First-principles data

| Formula | Case | Method | Remark | Lower limit of lg(r_TiN(100)/r_SiO₂) at 250 °C | Upper estimate of the log10 relative uptake rate, TiN (100) versus SiO₂, at 250 °C |
|---|---|---|---|---|---|
| bare TiN(100) vs. amorphous SiO₂ (4.1 OH nm⁻²) | initial uptake of W(CO)6 after the inhibitor (dimethylamino)trimethylsilane (100 Pa; a full layer wherever it stays), precursor partial pressure 10 Pa | transition-state theory on r2SCAN+rVV10 (no better than guessing on published processes) | this method missed its lab check on sticking probabilities; first steps on ideal surfaces, not a film's selectivity; one patch of a glass that a learned potential made; the limits are for a further step that takes 1 s or no time; the slab has a lower form; this approach missed its lab check on selectivity; uptake on SiO2 is rough | 19.0 | 21.2 |